First-principles data

Crystal & System & Method & Remark & Result \\
\hline
Si-O bond breaking by H2O in the water-solvated SiF$_{3}$-OSi(OH)$_{3}$ cluster model of SiO$_{2}$ & +4 explicit H2O, pure H2O, associative & ωB97M-V/SMD//B3LYP-D4 & this method missed its lab check; the vibrations don't confirm a saddle & Gibbs free energy of the first transition state (Si-O bond formation) relative to the separated reactants at 25 °C 22.3 kJ/mol \\
Si(OSiH$_{3}$)$_{3}$-H cluster (model of silicon's native oxide) with its Si-H bond oxidized by H$_{2}$SO$_{5}$ in water & nonconcerted oxidation, 3 additional explicit H₂O, 1 M preformed etchant complex & r²SCAN-D4/SMD//B3LYP-D4 & this method missed its lab check; a structure keeps a stray imaginary mode & ΔG(separated reactants → TS1) for Si-O formation with 2 H transfers at 25 °C 86.3 kJ/mol \\
reaction of HCl with GeH$_{2}$(OH)–SeGeH$_{3}$ (model compound for GeSe) that cleaves the Ge–Se linkage in aqueous solution & 1 M pre-complexed etchant, +3 explicit H2O, associative route & LC-ωPBE-D3(BJ)/SMD//B3LYP-D4 & this method missed its lab check; no saddle was found, so a constrained structure stands in for it & Gibbs free energy of the first transition state (Ge-Cl bond formation) relative to the separated reactants at 25 °C 46.6 kJ/mol \\
aqueous cleavage of the Ge-O bond in Ge(GeH$_{3}$)$_{3}$-OGeH$_{3}$ (cluster model of germanium's native oxide) by HF$_{2}$⁻ & 3 additional explicit water molecules, 1 M etchant, associative mechanism & ωB97M-V/C-PCM//B3LYP-D4 & this method missed its lab check; no saddle was found, so a constrained structure stands in for it & Gibbs free energy of the first transition state (Ge-F bond formation) relative to the separated reactants at 25 °C 77.6 kJ/mol \\
wet-etch step in which aqueous NH$_{2}$O⁻ cleaves the Ge-H bond of the Ge cluster model GeH(GeH$_{3}$)$_{2}$-H & 3 additional explicit water molecules, 1 M etchant, associative mechanism & ωB97M-V/C-PCM//B3LYP-D4 & this method missed its lab check; no saddle was found, so a constrained structure stands in for it & Gibbs free energy of the first transition state (Ge-O bond formation) relative to the separated reactants at 25 °C 62.1 kJ/mol \\
aqueous reaction GeF$_{3}$-NHGe(OH)$_{3}$ + F⁻ (Ge–N cleavage, cluster model of an oxidized Ge nitride surface) & 3 additional explicit water molecules, 1 M etchant, associative mechanism & LC-ωPBE-D3(BJ)/SMD//B3LYP-D4 & this method missed its lab check & Gibbs free energy of the first transition state (Ge-F bond formation) relative to the separated reactants at 25 °C 22.2 kJ/mol; relative free energy ΔG of the adduct IM1 at 25 °C (separated reactants taken as zero) -40.5 kJ/mol; free energy of the second transition state (formation of the Ge–O bond) relative to the isolated reactants at 25 °C -24.2 kJ/mol; second-intermediate free energy referenced to the free reactants (adduct, 25 °C) -36.5 kJ/mol; Gibbs free energy of TS3 (3 H transfers) relative to the separated reactants at 25 °C -18.4 kJ/mol; Int3 adduct free energy vs. free reactants (25 °C) -86.7 kJ/mol \\
acidic In–P hydrolysis (cluster: In(OH)$_{2}$(H$_{2}$O)-PH$_{2}$, model for: InP, etchant: aq. H$_{3}$O⁺) & hydrolysis in 1 M etchant with 3 extra explicit solvent waters & LC-ωPBE-D3(BJ)/SMD//B3LYP-D4 & this method missed its lab check; includes the metal's uptake of water; the metal may hold too few waters & Gibbs energy of the first transition state relative to the separated reactants, 3 H transfers, 25 °C 39.6 kJ/mol; G$_{rel}$ of the intermediate (bond retained, no new ligand but H₂O on the metal, T = 25 °C, isolated reactants as zero) -15.7 kJ/mol; relative Gibbs energy of the post-reaction complex (25 °C, separated reactants as zero) -13.0 kJ/mol \\
aqueous-phase oxidation of In(OH)$_{2}$(H$_{2}$O)-AsH$_{2}$ (a model cluster for InAs) with H$_{2}$O$_{2}$ at the In-As bond & stepwise oxidation mechanism, 3 additional explicit waters, etchant concentration 1 mol/L & ωB97M-V/C-PCM//B3LYP-D4 & this method missed its lab check; probably too high, as this functional overestimates saddles with a long O-O bond; includes the metal's uptake of water; the metal may hold too few waters & TS1 free energy relative to the separate reactants at 25 °C (As-O forms, O-O breaks, 2 H transfers) 101.9 kJ/mol \\
aqueous SiF$_{3}$-OSiH$_{3}$ + F⁻ reaction (Si–O cleavage, SiO$_{2}$ cluster model) & microsolvated with 1 extra H2O, 1 mol·L⁻¹ etchant, associative (via adduct) & r²SCAN-D4/SMD//B3LYP-D4 & this method missed its lab check; no saddle was found, so a constrained structure stands in for it; with so few waters the separated reactants lie too high, so the etchant seems too reactive & activation free energy ΔG‡ from the isolated reactants to TS1 at 25 °C (H transfer with formation of the Si-O bond) 24.9 kJ/mol \\
the aqueous oxidation of the Si-H bond of Si(SiH3)2F-H (a cluster model of silicon) by ClO⁻ & 3 further explicit waters, etchant at 1 mol/L, multistep oxidation & LC-ωPBE-D3(BJ)/SMD//B3LYP-D4 & this method missed its lab check; no saddle was found, so a constrained structure stands in for it & Gibbs free energy of the first transition state (Si-O bond formation) relative to the separated reactants at 25 °C 42.4 kJ/mol \\
cleavage of the silicon–chlorine bond by aqueous F⁻ on a halogen-etched silicon surface modeled as a Si(SiH$_{3}$)$_{3}$–Cl cluster & microsolvated with 1 extra H2O, 1 mol·L⁻¹ etchant, associative (via adduct) & ωB97M-V/C-PCM//B3LYP-D4 & this method missed its lab check; no saddle was found, so a constrained structure stands in for it; with so few waters the separated reactants lie too high, so the etchant seems too reactive & Gibbs free energy of the first transition state (Si-F bond formation) relative to the separated reactants at 25 °C 26.2 kJ/mol; ΔG of TS2 vs. separated reactants (Si–Cl cleavage, 25 °C) -75.4 kJ/mol \\
the aqueous oxidation of the Si-Si bond of SiH(OSiH3)(SiH3)-SiH3 (a cluster model of silicon's native oxide) by H2O2 with HF & 3 further explicit waters, etchant at 1 mol/L, its parts already together, multistep oxidation & PBE0-D3(BJ)/SMD//B3LYP-D4 & this method missed its lab check; in ωB97M-V/SMD it lies below a neighboring minimum, so is no barrier from that side & ΔG(separated reactants → TS1) for Si-O formation with 2 H transfers at 25 °C 69.9 kJ/mol \\
aqueous-phase oxidation of Ga(OH)$_{2}$(H$_{2}$O)-AsH$_{2}$ (a model cluster for GaAs) with H$_{2}$O$_{2}$ at the Ga-As bond & 1 extra explicit H2O, 1 M etchant, multistep oxidation & ωB97M-V/C-PCM//B3LYP-D4 & this method missed its lab check; includes the metal's uptake of water; the metal may hold too few waters & Gibbs energy of the first transition state relative to the separated reactants (Ga-O forms and Ga-O breaks, 25 °C) 30.0 kJ/mol; relative Gibbs energy of intermediate 1 (bond intact, new group other than H2O on the metal center, 25 °C, separated reactants = 0) 16.3 kJ/mol; free energy at 25 °C of the second activated complex (3 hydrogen transfers) relative to the sum of the individual reactant free energies 94.3 kJ/mol; ΔG(separated reactants → Int2) at 25 °C, with the bond still intact and a new ligand other than water on the metal 51.3 kJ/mol \\
reaction of H$_{3}$PO$_{4}$ with ZrF$_{3}$–OZr(OH)$_{3}$ (model compound for ZrO$_{2}$) that cleaves the Zr–O linkage in aqueous solution & explicit solvation by 3 further H2O, 1 mol dm⁻³ etchant, mechanism in which the metal first coordinates the new ligand & LC-ωPBE-D3(BJ)/SMD//B3LYP-D4 & this method missed its lab check; includes the metal's uptake of water; the metal may hold too few waters; forms with a further bridge, which can be much lower, were left out & Gibbs free energy of the first transition state (Zr-O bond formation) relative to the separated reactants at 25 °C -86.0 kJ/mol; ΔG of TS2 vs. separated reactants (H transfer, 25 °C) -112.5 kJ/mol; free-energy change at 25 °C on going from the isolated reactants to the third transition state (formation of the Zr-O bond) -111.3 kJ/mol \\
Ge-Si bond breaking by H2O in the water-solvated GeF$_{3}$-SiH$_{3}$ cluster model of SiGe & +3 explicit H2O, pure H2O, associative & ωB97M-V/C-PCM//B3LYP-D4 & this method missed its lab check & ΔG(separated reactants → TS1) for Ge-O formation with 2 H transfers at 25 °C 58.2 kJ/mol; ΔG$_{IM}$ relative to the sum of the isolated reactants (adduct intermediate, T = 25 °C) 22.1 kJ/mol; ΔG$_{TS2}$ (Ge-Si breaking + H transfer, T = 25 °C, relative to the free reactants) 192.5 kJ/mol \\
the aqueous cleavage of the Ge-N bond of GeF3-NHGe(OH)3 (a cluster model of the oxidised surface of a nitride of Ge) by HCl & 3 further explicit waters, etchant at 1 mol/L, its parts already together, associative path & PBE0-D3(BJ)/SMD//B3LYP-D4 & this method missed its lab check; in ωB97M-V/SMD it lies below a neighboring minimum, so is no barrier from that side & Gibbs free energy of the first transition state (Ge-Cl bond formation) relative to the separated reactants at 25 °C 16.7 kJ/mol; G(TS4) − G(separated reactants) for H transfer at 25 °C -51.8 kJ/mol \\
oxidation of the Ga–As bond in Ga(OH)$_{2}$(H$_{2}$O)-AsH$_{2}$ (a cluster model of GaAs) by aqueous H$_{2}$O$_{2}$ in the presence of H$_{3}$O⁺ & nonconcerted oxidation, 3 additional explicit H₂O, 1 M preformed etchant complex & LC-ωPBE-D3(BJ)/SMD//B3LYP-D4 & this method missed its lab check; includes the metal's uptake of water; the metal may hold too few waters & activation free energy ΔG‡ from the isolated reactants to TS1 at 25 °C (H transfer with formation of the Ga-O bond) 12.9 kJ/mol; Gibbs energy with respect to the infinitely separated reactants of the intermediate with the bond intact and a new group other than water coordinated to the metal at 25 °C -34.6 kJ/mol; Gibbs energy of the second transition state relative to the separated reactants (Ga-O forms, As-O forms, Ga-As breaks, O-O breaks and 2 H transfers, 25 °C) 93.0 kJ/mol \\
the aqueous cleavage of the Ge-Ge bond of GeH2(GeH3)-GeH3 (a cluster model of germanium) by OH⁻ & 1 further explicit water, etchant at 1 mol/L, direct path with no adduct & ωB97M-V/C-PCM//B3LYP-D4 & this method missed its lab check; no saddle was found, so a constrained structure stands in for it; with so few waters the separated reactants lie too high, so the etchant seems too reactive & TS1 Gibbs energy minus the sum of the isolated reactant Gibbs energies (Ge-O formation, Ge-Ge scission, T = 25 °C) 45.4 kJ/mol \\
aqueous oxidation of the Si-P bond of SiH2(OH)-PH2 (a cluster model of phosphorus-doped silicon) by peracetic acid with HF & nonconcerted oxidation, 3 additional explicit H₂O, 1 M preformed etchant complex & ωB97M-V/SMD//B3LYP-D4 & this method missed its lab check; in ωB97M-V/SMD it lies below a neighboring minimum, so is no barrier from that side & activation free energy ΔG‡ from the isolated reactants to TS1 at 25 °C (H transfer with formation of the Si-O bond) 57.1 kJ/mol \\
aqueous cleavage of the Si-O bond of Si(CH3)(OH)2-OSiH3 (a cluster model of a low-k organosilicate) by H2O2 (keeping its O-O bond) & 3 additional explicit water molecules, 1 M etchant, associative mechanism & ωB97M-V/C-PCM//B3LYP-D4 & this method missed its lab check; in ωB97M-V/SMD it lies below a neighboring minimum, so is no barrier from that side & ΔG(separated reactants → TS1) for Si-O formation with 2 H transfers at 25 °C 101.1 kJ/mol; ΔG of TS2 vs. separated reactants (H transfer, 25 °C) 99.0 kJ/mol \\
the aqueous cleavage of the Al-N bond of Al(OH)2(H2O)-NHAl(OH)2(H2O) (a cluster model of AlN) by HF2⁻ with NH4⁺ & 3 further explicit waters, etchant at 1 mol/L, its parts already together, a path on which the metal first binds the new group & PBE0-D3(BJ)/SMD//B3LYP-D4 & this method missed its lab check; includes the metal's uptake of water; the metal may hold too few waters; forms with a further bridge, which can be much lower, were left out & Gibbs free energy of the first transition state (Al-F bond formation) relative to the separated reactants at 25 °C 6.9 kJ/mol; free energy of the second transition state (formation of the Al–F bond) relative to the isolated reactants at 25 °C -15.4 kJ/mol; ΔG(separated reactants → Int2) at 25 °C, with the bond still intact and a new ligand other than water on the metal -66.9 kJ/mol \\
the aqueous oxidation of the Ga-P bond of Ga(OH)2(H2O)-PH2 (a cluster model of GaP) by H2O2 & 3 further explicit waters, etchant at 1 mol/L, multistep oxidation & ωB97M-V/SMD//B3LYP-D4 & this method missed its lab check; includes the metal's uptake of water; the metal may hold too few waters & ΔG(separated reactants → TS1) for Ga-O formation with 2 H transfers at 25 °C 41.2 kJ/mol; relative Gibbs energy of intermediate 1 (bond intact, new group other than H2O on the metal center, 25 °C, separated reactants = 0) 3.3 kJ/mol; ΔG of TS2 vs. separated reactants (H transfer, 25 °C) 72.7 kJ/mol; ΔG(separated reactants → Int2) at 25 °C, with the bond still intact and a new ligand other than water on the metal 20.4 kJ/mol \\
the aqueous cleavage of the Si-H bond of Si-H at a corner of a ten-atom cage cut from silicon and capped with H, as on a (111) face (a cluster model of silicon) by F⁻ with NH4⁺ & 3 further explicit waters, etchant at 1 mol/L, its parts already together, associative path & ωB97M-V/SMD//B3LYP-D4 & this method missed its lab check; no saddle was found, so a constrained structure stands in for it; in ωB97M-V/SMD it lies below a neighboring minimum, so is no barrier from that side & Gibbs free energy of the first transition state (Si-F bond formation) relative to the separated reactants at 25 °C 54.6 kJ/mol \\
the aqueous oxidation of the Ge-Ge bond of Ge(GeH3)2(OH)-GeH3 (a cluster model of germanium) by H2O2 with HF & 3 further explicit waters, etchant at 1 mol/L, its parts already together, multistep oxidation & LC-ωPBE-D3(BJ)/SMD//B3LYP-D4 & this method missed its lab check; no saddle was found, so a constrained structure stands in for it & activation free energy ΔG‡ from the isolated reactants to TS1 at 25 °C (H transfer with formation of the Ge-O bond) 43.4 kJ/mol \\